r2SCAN+U shifted to the HSE06 gap predicts that CaMo2O4 (Pnma) has an optical absorption edge at 1 μm⁻¹ (direct transitions only) of 3.00 eV, a calculated offset of the absorption onset above the band gap of 0.17 eV, an optical absorption edge at 10 μm⁻¹ (direct transitions only) of 3.46 eV, a direct-transition absorption coefficient α(589 nm) of 0.00 per μm and a η_max of an ideal 0.5 μm thick solar cell (direct transitions only) of 4.5 %. r2SCAN+rVV10 shifted to the HSE06 gap gives triclinic C19H30I2N5Rh (P1, no. 1) an optical absorption edge at 1 μm⁻¹ (direct transitions only) of 4.39 eV, a calculated offset of the absorption onset above the band gap of 0.01 eV, an optical absorption edge at 10 μm⁻¹ (direct transitions only) of 4.87 eV, a direct-transition absorption coefficient α(589 nm) of 0.00 per μm and a η_max of an ideal 0.5 μm thick solar cell (direct transitions only) of 0.0 %. r2SCAN+rVV10 shifted to the HSE06 gap gives monoclinic Br2Cl2KNbO (C2, no. 5) an optical absorption edge at 1 μm⁻¹ (direct transitions only) of 3.05 eV, a calculated offset of the absorption onset above the band gap of 0.07 eV, an optical absorption edge at 10 μm⁻¹ (direct transitions only) of 3.16 eV, a direct-transition absorption coefficient α(589 nm) of 0.00 per μm and a η_max of an ideal 0.5 μm thick solar cell (direct transitions only) of 4.2 %. r2SCAN+U shifted to the HSE06 gap predicts that NiTi2O5 (Cmcm) has an optical absorption edge at 1 μm⁻¹ (direct transitions only) of 3.36 eV, a calculated offset of the absorption onset above the band gap of 0.03 eV, an optical absorption edge at 10 μm⁻¹ (direct transitions only) of 4.14 eV, a direct-transition absorption coefficient α(589 nm) of 0.00 per μm and a η_max of an ideal 0.5 μm thick solar cell (direct transitions only) of 1.8 %. r2SCAN+U shifted to the HSE06 gap gives NaLi2CeI6 (R3) an optical absorption edge at 1 μm⁻¹ (direct transitions only) of 4.69 eV, a calculated offset of the absorption onset above the band gap of 0.57 eV, an optical absorption edge at 10 μm⁻¹ (direct transitions only) of 5.61 eV, a direct-transition absorption coefficient α(589 nm) of 0.00 per μm and a η_max of an ideal 0.5 μm thick solar cell (direct transitions only) of 0.0 %. r2SCAN shifted to the HSE06 gap gives rhombohedral F6HfMg (R-3, no. 148) an optical absorption edge at 1 μm⁻¹ (direct transitions only) of 10.01 eV, a calculated offset of the absorption onset above the band gap of 0.11 eV, an optical absorption edge at 10 μm⁻¹ (direct transitions only) of 10.12 eV, a direct-transition absorption coefficient α(589 nm) of 0.00 per μm and a η_max of an ideal 0.5 μm thick solar cell (direct transitions only) of 0.0 %. r2SCAN shifted to the HSE06 gap gives trigonal BaC2CaO6 (P321, no. 150) an optical absorption edge at 1 μm⁻¹ (direct transitions only) of 7.06 eV, a calculated offset of the absorption onset above the band gap of 0.96 eV, an optical absorption edge at 10 μm⁻¹ (direct transitions only) of 8.26 eV, a direct-transition absorption coefficient α(589 nm) of 0.00 per μm and a η_max of an ideal 0.5 μm thick solar cell (direct transitions only) of 0.0 %. r2SCAN shifted to the HSE06 gap gives trigonal AcAlO8V2 (P-3m1, no. 164) an optical absorption edge at 1 μm⁻¹ (direct transitions only) of 5.04 eV, a calculated offset of the absorption onset above the band gap of 0.22 eV, an optical absorption edge at 10 μm⁻¹ (direct transitions only) of 5.24 eV, a direct-transition absorption coefficient α(589 nm) of 0.00 per μm and a η_max of an ideal 0.5 μm thick solar cell (direct transitions only) of 0.0 %. r2SCAN shifted to the HSE06 gap gives monoclinic F8Pb2Tc (C2/m, no. 12) an optical absorption edge at 1 μm⁻¹ (direct transitions only) of 4.49 eV, a calculated offset of the absorption onset above the band gap of 0.29 eV, an optical absorption edge at 10 μm⁻¹ (direct transitions only) of 5.98 eV, a direct-transition absorption coefficient α(589 nm) of 0.00 per μm and a η_max of an ideal 0.5 μm thick solar cell (direct transitions only) of 0.0 %. r2SCAN shifted to the HSE06 gap gives trigonal Cs3Cm(PO4)2 (P-3m1, no. 164) an optical absorption edge at 1 μm⁻¹ (direct transitions only) of 6.81 eV, a calculated offset of the absorption onset above the band gap of 0.68 eV, an optical absorption edge at 10 μm⁻¹ (direct transitions only) of 7.78 eV, a direct-transition absorption coefficient α(589 nm) of 0.00 per μm and a η_max of an ideal 0.5 μm thick solar cell (direct transitions only) of 0.0 %. r2SCAN+rVV10 shifted to the HSE06 gap gives C13H19ClGeN2 (P-1) an optical absorption edge at 1 μm⁻¹ (direct transitions only) of 2.87 eV, a calculated offset of the absorption onset above the band gap of 0.01 eV, an optical absorption edge at 10 μm⁻¹ (direct transitions only) of 2.93 eV, a direct-transition absorption coefficient α(589 nm) of 0.00 per μm and a η_max of an ideal 0.5 μm thick solar cell (direct transitions only) of 6.1 %. r2SCAN shifted to the HSE06 gap gives Li2MgH4 (Pbam) an optical absorption edge at 1 μm⁻¹ (direct transitions only) of 5.39 eV, a calculated offset of the absorption onset above the band gap of 0.83 eV, an optical absorption edge at 10 μm⁻¹ (direct transitions only) of 5.76 eV, a direct-transition absorption coefficient α(589 nm) of 0.00 per μm and a η_max of an ideal 0.5 μm thick solar cell (direct transitions only) of 0.0 %.